* a-SiO2 with 4.1 surface OH sites per nm², band of the rock of CH3 bonded to Si (mixed with the antisymmetric Si-C stretch of CH3 bonded to Si; the 3rd highest in wavenumber of 3 such; one mode per cell) at the reacting site after the step O-H* + SiMe3(NC4H8) → O-SiMe2(NC4H8)* + CH4, 1.5 nm² cell: r2SCAN+rVV10 (remark: one small patch, and a learned potential made the glass; the product may have lower forms) relative weight of the specified vibration in the band 60 %
* a-InGaZnO4 with 6.9 surface OH sites per nm², band of the bend of OH bonded to Ga and W (the lower in wavenumber of 2 such; one mode per cell) at the reacting site before the step O-WF5* + H2O → O-WF4(OH)* + HF (earlier: WF6 binds at O-H and loses F as HF), 1.2 nm² cell: r2SCAN+rVV10 (remark: one small patch, and a learned potential made the glass) relative weight of the specified vibration in the band 70 %
* (0001)-oriented β-Si3N4 with 6.0 NH2 and 6.0 NH surface species per nm², band of the scissor of CH2 bonded to two C (one mode per cell) at the reacting site after the step N-H* + Ru(EtCp)(dmpd) → N-Ru(EtCp)* + Hdmpd (dmpd = 2,4-dimethylpentadienyl), 1.5 nm² cell: r2SCAN+rVV10 (remark: the product may have lower forms) relative weight of the specified vibration in the band 78 %
* hydroxylated α-Al2O3(0001) with a bridging OH density of 15.3 nm⁻², band of the bend of OH bonded to two Al (the 2nd highest in wavenumber of 4 such; one mode per cell) at the reacting site after the step O-SiMe3* + ZnEt2 → O-ZnEt* + SiMe3Et (earlier: SiMe3(NMe2) binds at O-H and loses NMe2 as HNMe2), 1.4 nm² cell: r2SCAN+rVV10 (remark: the product may have lower forms) relative weight of the specified vibration in the band 80 %